| crystal | space group | case | functional | remark | result | lab value |
|---|---|---|---|---|---|---|
| tetragonal HgMg31Se31 | P4mm | - | the study of doping limits (r2SCAN+rVV10, against HSE06's band edges) | - | p-type doping limit above the valence-band top 0.86 eV; n-type doping limit below the conduction-band bottom 0.82 eV; lower doping limit 0.82 eV | - |
| orthorhombic NbCd2SbO7 | Imma | - | DFT-HSE06 | - | calculated least direct gap 3.85 eV | - |
| orthorhombic ScDyCaO4 | Pnma | - | DFT-HSE06 | 4f levels left out | calculated band gap 5.05 eV | - |
| rhombohedral Cd7Pt3 | R3 | neutral vacancy on the Pt sublattice (V(Pt)) | DFT-r2SCAN | - | change of the net moment by a vacancy 0.00 μB | - |
| β-niobium subnitride | - | - | PBEsol, with faces that a learned potential relaxed and DFT didn't | - | formation energy of a 5 nm particle, from slabs that a learned potential relaxed and DFT didn't -0.754 eV per atom | - |
| orthorhombic SbB3O6 | P212121 | - | r2SCAN+rVV10 | - | shear modulus 18 GPa; Young's modulus 41 GPa | - |
| La3Nd2Ge3 | P63/mcm | (10-10) surface | DFT-r2SCAN | - | surface energy 0.92 J/m² | - |
| orthorhombic Au3CuPa2 | Fmmm | - | DFT-PBEsol | - | calculated band gap 0.00 eV | - |
| pyrite-type PbO2 | Pa-3 | - | DFT-r2SCAN | - | bulk modulus 161 GPa | PbO2 (P42/mnm): bulk modulus = 170 GPa |
| tetragonal W2Sb | I4/mmm | - | DFT-r2SCAN | - | formation energy 0.21 eV per atom | - |
| LiMgTiSbO6 | R3 | - | DFT-r2SCAN | - | volume 10.7 Å³ per atom | - |
| monoclinic TaMg2N3 | C2/m | - | DFT-r2SCAN | - | binding energy of a hydrogen-like donor 2.9 meV; orbital radius of a hydrogen-like donor 47.7 Å; static permittivity that screens a point charge 51.9 | - |
| orthorhombic FeMn2O5 | Cmcm | - | DFT-r2SCAN | - | bulk modulus 175 GPa | - |
| rhombohedral Ga11Zn12Cu28 | R3m | - | DFT-r2SCAN | - | magnetic moment 0.00 μB per atom | - |
| monoclinic TaNaCs2Te4 | C2/c | - | r2SCAN+rVV10 | - | density 4.66 g/cm³; energy above competing phases 26 meV/atom; cohesive energy 3.57 eV/atom | - |
| NbCoCuIn | F-43m | - | DFT-HSE06 | - | calculated band gap 0.00 eV | - |
| tetragonal ThMg2Ca2Ge3O12 | I41/acd | - | DFT-r2SCAN | - | density 5.30 g/cm³; energy above competing phases 2 meV/atom; cohesive energy 5.76 eV/atom | - |
| orthorhombic Ir2CoMo | Cmcm | (001) slab | DFT-r2SCAN | - | adsorption energy of whole H2O in r2SCAN -0.86 eV | - |
| Pt2ZnAl | I4/mmm | - | DFT-r2SCAN | - | formation energy -0.85 eV per atom | - |
| Ba7ThTa15MoO48 | P3 | - | DFT-HSE06 | - | calculated band gap 2.57 eV | - |
| Ti2MoN3 | P-3m1 | (01-12) surface | DFT-r2SCAN | - | surface energy 1.16 J/m² | - |
| rhombohedral Zr4HgN3 | R-3m | - | DFT-r2SCAN | - | magnetic moment 0.00 μB per atom | - |
| monoclinic Zn3La2Cl12 | C2/c | (10-1) slab | r2SCAN+rVV10 | perhaps lowered by a distortion | surface energy 0.29 J/m² | - |
| Sc6NbTe7I7 | P321 | - | r2SCAN+D4 | - | barrier to sliding 0.16 meV/Å²; barrier to sliding, at the harder gap if there are two 0.20 meV/Å² | - |